First-principles data

* Pd2 Ta1 (Immm, No. 71), biaxially strained by -0.75% in the (100) plane: HSE06 calculated electronic band gap 0.00 eV
* InAl2N3 (P3m1), +0.75% biaxial strain in the (10-10) plane: HISS calculated electronic band gap 2.77 eV
* Cu2NiSiO4 (P2/m): r2SCAN+SOC calculated electronic band gap 1.69 eV
* Be2 Hg1 Mg2 S5 (I-4m2, No. 119), under 1.5 GPa: HSEsol calculated electronic band gap 3.07 eV
* selenium oxydifluoride (SeOF2) (P21/m, No. 11), under 2 GPa: r2SCAN+D4 calculated electronic band gap 4.34 eV
* carbon dioxide (CO2) (R-3c, No. 167), under 3 GPa: r2SCAN+D3(BJ) calculated electronic band gap 7.54 eV
* NaPN2 (Fd-3m): PBEsol calculated electronic band gap 0.32 eV
* Ag2 Ba1 Pt3 (P6/mmm, No. 191), in the BaPt3Cu2 lattice: rev-vdW-DF2 calculated electronic band gap 0.00 eV
* Al3 As1 P2 (Imm2, No. 44), biaxially strained by +0.5% in the (100) plane: HSE06 calculated electronic band gap 2.11 eV
* ordered Al0.5In0.5O (I4mm, No. 107), +1% axial strain in the [110] direction: LDA calculated electronic band gap 2.19 eV
* Pt1 S3 Se1 Sn1 (C2/m, No. 12): r2SCAN calculated electronic band gap 0.88 eV
* orthorhombic MgSiN2 (Pna21): r2SCAN calculated electronic band gap 4.76 eV; vs measured: band gap = 5.6 eV (X-ray emission and absorption)
* AlInGa2As3Sb (Amm2), +1.5% biaxial strain in the (001) plane: HSE06 calculated electronic band gap 0.33 eV
* N3 Nb1 V1 Zr1 (Cm, No. 8), in the TaNbVN3 lattice: HSE12s calculated electronic band gap 0.00 eV
* C1 N1 Nb1 V1 (R-3m, No. 166): HSE03 calculated electronic band gap 0.00 eV
* Ag1 Au1 Ba1 F6 (C2, No. 5): HSE06 (remark: doubtful: this method may have relaxed the cell to another structure than the given one) calculated electronic band gap 2.64 eV
* dipotassium diselenide (KSe) (P-6m2, No. 187), in the RbSe lattice: PBEsol0 calculated electronic band gap 2.25 eV
* Nb1 Ti1 V1 W1 (F-43m, No. 216), biaxially strained by -0.75% in the (001) plane: HSE06 calculated electronic band gap 0.00 eV
* CaZn3O4 (R3m): HSE06 calculated electronic band gap 2.66 eV
* ZnAl2O4 spinel (Fd-3m): DD-PBE0 calculated electronic band gap 7.13 eV
* Au3TaS4 (P-43m): GW (G0W0 from r2SCAN) calculated electronic band gap 1.17 eV
* ordered SrNiSi2.5Ge0.5 (Amm2, No. 38), under 4 GPa: r2SCAN+rVV10 calculated electronic band gap 0.00 eV
* F1 H2 K2 Na1 (Cm, No. 8), biaxially strained by +2.4% in the (001) plane: evGW0@r2SCAN calculated electronic band gap 6.38 eV
* Ag1 F2 Na1 (R-3m, No. 166): HSE06 calculated electronic band gap 3.60 eV
* Cu2 Te3 Zr1 (C2/m, No. 12), under 2 GPa: HSE06 (remark: doubtful) calculated electronic band gap 0.36 eV
* In3 Mo2 Sb1 (Fmm2, No. 42): rSCAN calculated electronic band gap 0.00 eV
* alpha-tin(II) selenide: DD-r2SCANH calculated electronic band gap 1.16 eV; vs measured: band gap = 0.9 eV (Pnma, indirect)
* Al1 Cu2 Ta1 (Fm-3m, No. 225): HSE06 calculated electronic band gap 0.00 eV
* Al1 Pd2 Ta1 (P4/mmm, No. 123), biaxially strained by +2% in the (001) plane: HSE06 calculated electronic band gap 0.00 eV
* CuCdAlS3 (Cm): DD-r2SCANH calculated electronic band gap 2.28 eV
* lithium hexachlorohafnate (Li2HfCl6) (P-31m, No. 162), in the Li2HfBr6 lattice: DD-r2SCANH calculated electronic band gap 7.75 eV
* lutetium orthoniobate (LuNbO4) (C2/m, No. 12), in the GaNbO4 lattice: DD-RSH-CAM calculated electronic band gap 6.59 eV